Simulation summary

adsorbate-free Pt(111), one impact of a neutral 6.8 eV Xe atom, incident at 45° from the normal, on a line that passes 1.71 Å from Pt at the top and 0.47 Å from Pt at the top, slab at 0 K, depths below the host's highest atom, negative above it by r²SCAN molecular dynamics (remark: one trajectory, not a mean) => distance from the projectile to the nearest atom at 112.7 fs 2.24 angstrom, distance from the projectile to the nearest atom at 134.2 fs 2.44 angstrom, distance from the projectile to the nearest atom at 188.1 fs 2.59 angstrom, distance from the projectile to the nearest atom at 238.8 fs 3.37 angstrom, distance from the projectile to the nearest atom at 289 fs 4.07 angstrom, distance from the projectile to the nearest atom at 339.5 fs 4.64 angstrom
a-SiO$_{2}$ surface at a free OH coverage of 1.4 per nm², one impact of a neutral 25 eV Ar atom, incident along the normal, aimed at a point 0.1 Å from the highest Si atom, on a line that passes 1.28 Å from O at the top and 1.96 Å from H 0.1 Å above the top, slab at 0 K, depths below the host's highest atom, negative above it by r²SCAN molecular dynamics (remark: one trajectory, not a mean; a learned potential made the glass) => distance from the projectile to the nearest atom at 65.8 fs 3.03 angstrom, distance from the projectile to the nearest atom at 80.8 fs 3.62 angstrom, distance from the projectile to the nearest atom at 95.8 fs 3.65 angstrom
bare W(100), one impact of a neutral 15 eV He atom, incident along the normal, on a line that passes 1.86 Å from W at the top and 1.99 Å from W at the top, slab at 0 K, depths below the host's highest atom, negative above it by r²SCAN molecular dynamics (remark: one trajectory, not a mean) => distance from the projectile to the nearest atom at 58.9 fs 3.69 angstrom
adsorbate-free Cu(111), one impact of a neutral 35 eV Ar atom, incident along the normal, on a line that passes 0.71 Å from Cu at the top and 1.90 Å from Cu at the top, slab at 0 K, depths below the host's highest atom, negative above it by r²SCAN molecular dynamics (remark: one trajectory, not a mean) => distance from the projectile to the nearest atom at 29.8 fs 1.69 angstrom, distance from the projectile to the nearest atom at 43 fs 1.79 angstrom, distance from the projectile to the nearest atom at 69 fs 2.78 angstrom, distance from the projectile to the nearest atom at 81.4 fs 3.06 angstrom, distance from the projectile to the nearest atom at 93.6 fs 3.45 angstrom, distance from the projectile to the nearest atom at 118 fs 4.42 angstrom
restructured a-Si$_{3}$N$_{4}$ with NH$_{2}$ and NH, one impact of a neutral 15 eV Ar atom, incident along the normal, aimed at a point 0.1 Å from the highest Si atom, on a line that passes 0.60 Å from H 0.7 Å above the top and 0.66 Å from N at the top, slab at 0 K, depths below the host's highest atom, negative above it by r²SCAN molecular dynamics (remark: one trajectory, not a mean; a learned potential made the glass) => distance from the projectile to the nearest atom at 1.3 fs 3.00 angstrom, distance from the projectile to the nearest atom at 8.8 fs 2.38 angstrom, distance from the projectile to the nearest atom at 16.3 fs 1.84 angstrom, distance from the projectile to the nearest atom at 24.8 fs 1.87 angstrom, distance from the projectile to the nearest atom at 29 fs 1.92 angstrom, distance from the projectile to the nearest atom at 36.1 fs 2.12 angstrom
Si(100)-(2×1), with one F on each dimer atom, one impact of a neutral 25 eV Ar atom, incident along the normal, aimed at a point 0.1 Å from the highest atom, which is F, on a line that passes 0.11 Å from F 1.5 Å above the top and 0.60 Å from Si at the top, slab at 0 K, depths below the host's highest atom, negative above it by r²SCAN molecular dynamics (remark: one trajectory, not a mean) => distance from the projectile to the nearest atom at 88.1 fs 3.15 angstrom, distance from the projectile to the nearest atom at 129.5 fs 2.83 angstrom, distance from the projectile to the nearest atom at 213.5 fs 3.08 angstrom, distance from the projectile to the nearest atom at 294.3 fs 3.09 angstrom, distance from the projectile to the nearest atom at 387.3 fs 3.00 angstrom, distance from the projectile to the nearest atom at 441.3 fs 3.57 angstrom
adsorbate-free Mo(110), one impact of a neutral 25 eV Cl atom, incident along the normal, on a line that passes 0.87 Å from Mo at the top and 0.84 Å from Mo 2.1 Å below the top, slab at 0 K, depths below the host's highest atom, negative above it by r²SCAN molecular dynamics (remark: one trajectory, not a mean) => distance from the projectile to the nearest atom at 0.7 fs 3.52 angstrom, distance from the projectile to the nearest atom at 5.9 fs 2.91 angstrom, distance from the projectile to the nearest atom at 10.9 fs 2.31 angstrom, distance from the projectile to the nearest atom at 16.1 fs 1.75 angstrom, distance from the projectile to the nearest atom at 20.6 fs 1.52 angstrom, distance from the projectile to the nearest atom at 24.3 fs 1.68 angstrom
MoS$_{2}$ in the monolayer limit, one impact of a neutral 25 eV He atom, incident along the normal, aimed at a point 0.1 Å from the highest Mo atom, on a line that passes 1.77 Å from S at the top and 1.80 Å from S at the top, slab at 0 K, depths below the host's highest atom, negative above it by r²SCAN molecular dynamics (remark: one trajectory, not a mean) => distance from the projectile to the nearest atom at 12.5 fs 1.37 angstrom, distance from the projectile to the nearest atom at 14.9 fs 1.86 angstrom, distance from the projectile to the nearest atom at 17.1 fs 2.11 angstrom, distance from the projectile to the nearest atom at 19.1 fs 2.52 angstrom, distance from the projectile to the nearest atom at 21.2 fs 3.02 angstrom
uncovered (-111) face of HfO$_{2}$ in the monoclinic phase, one impact of a neutral 5 eV F atom, incident along the normal, aimed at a point 0.1 Å from the highest Hf atom, on a line that passes 1.69 Å from O at the top and 0.10 Å from Hf 0.9 Å below the top, slab at 0 K, depths below the host's highest atom, negative above it by r²SCAN molecular dynamics (remark: one trajectory, not a mean) => distance from the projectile to the nearest atom at 1.2 fs 3.50 angstrom, distance from the projectile to the nearest atom at 9.9 fs 2.96 angstrom, distance from the projectile to the nearest atom at 18.3 fs 2.47 angstrom, distance from the projectile to the nearest atom at 26.2 fs 2.05 angstrom, distance from the projectile to the nearest atom at 34.9 fs 1.50 angstrom, distance from the projectile to the nearest atom at 38.9 fs 1.59 angstrom
graphite (0001) substrate, one impact of a neutral 30 eV Ar atom, incident along the normal, aimed at a point 0.1 Å from the middle of the widest gap between the top atoms, on a line that passes 1.32 Å from C at the top and 1.36 Å from C at the top, slab at 0 K, depths below the host's highest atom, negative above it by r²SCAN molecular dynamics (remark: one trajectory, not a mean) => distance from the projectile to the nearest atom at 1.1 fs 3.43 angstrom, distance from the projectile to the nearest atom at 6.5 fs 2.85 angstrom, distance from the projectile to the nearest atom at 12 fs 2.30 angstrom, distance from the projectile to the nearest atom at 18.4 fs 1.91 angstrom, distance from the projectile to the nearest atom at 20 fs 1.88 angstrom, distance from the projectile to the nearest atom at 43.9 fs 2.77 angstrom